Simulation summary

(0001) face of wurtzite-structure ZnO after hydroxylation, carrying 5.6 OH bridges per nm², surface Zn atom (bonded to 3 O, and to O of the adsorbate; 1.4 Å below the adsorbate-free surface's top heavy atom) beside intact adsorbed acetylacetone (enol), at a coverage of 0.92/nm² by r2SCAN on r2SCAN+rVV10 geometries (remark: the slab has an unscreened polarization field; at best metastable, as a reacted form is lower; a bond of the surface opens) -> Bader atomic charge q(Zn) in the electronic ground state 1.28 e, Bader charge of Zn with the core hole (hole charge included) 1.87 e
niobium (Im$\bar{3}$m), Zn$_{Nb}$ by r2SCAN meta-GGA -> Zn Bader charge -0.72 e, atomic magnetic moment of zinc 0 μB, V$_{rel}$ -3.6 Å3, d$_{min}$(Zn-Nb) 2.87 Å
gallium arsenide, Zn$_{Ga}$-H$_{i}$, charge 0, atom: Zn with 1 H at 1.87 Å and 3 As at 2.38 to 2.39 Å, part of the defect by r2SCAN meta-GGA -> ground-state q$_{Bader}$(Zn) 0.54 e
pristine Pt(111), Zn atom (bonded to 3 Pt of the surface) of the adsorbed product of the step ZnEt* → Zn* + Et* (earlier: ZnEt2 dissociates at its bond to Et), at a coverage of 0.94/nm² by r2SCAN on r2SCAN+rVV10 geometries (remark: the program warned about the relaxation's electronic state; the product may have lower forms) -> Bader atomic charge q(Zn) in the electronic ground state 0.52 e, Bader charge of Zn with the core hole (hole charge included) 0.69 e, change in adsorbate Bader electron population from the ground state to the core-hole state (overestimates electron transfer) 0.82
ditantalum nitride (P$\bar{3}$1m), zinc diffusing interstitially by r2SCAN meta-GGA -> q$_{Bader}$(Zn) at the transition state -0.72 e, transition-state zinc magnetic moment 0 μB, saddle-point relaxation volume 14.9 Å3, closest Zn-Ta contact in the saddle-point configuration 2.21 Å, closest Zn-N contact in the saddle-point configuration 2.72 Å
TiTaN$_{2}$ (I4$_{1}$/amd), Zn$_{i}$, chemically ordered alloy by r2SCAN meta-GGA -> Zn Bader charge 0.86 e, atomic magnetic moment of zinc 0 μB, V$_{rel}$ 20.7 Å3, d$_{min}$(Zn-N) 1.87 Å, d$_{min}$(Zn-Ti) 2.26 Å, d$_{min}$(Zn-Ta) 2.42 Å
single Zn atom on free-standing monolayer 1H-MoTe$_{2}$ with one Te of the top layer substituted by O, landing site for approach from below by r2SCAN+rVV10 -> net Bader charge of Zn 0.04 e, Hirshfeld magnetic moment of Zn 0.00 μB, spin moment of the whole cell (N↑ − N↓) 0.0 μB, shortest Zn–Te interatomic distance 3.43 Å